Calculated properties

Al1 N1, Zn at the Al position neighboring Hf at the Al position, charge -1, spin 1/2, about Cs symmetry, nucleus: N with 4 Al at 1.87 to 1.90 Å, 3.55 Å from the atom with the most spin
functional: HSE06
¹⁴N A-tensor eigenvalue of smallest magnitude: 22.9 MHz
¹⁴N HFC principal value A_ii (second largest in magnitude): 23.0 MHz
¹⁴N HFC tensor principal value of greatest magnitude: 27.5 MHz
core contribution to A_iso(¹⁴N): -0.95 MHz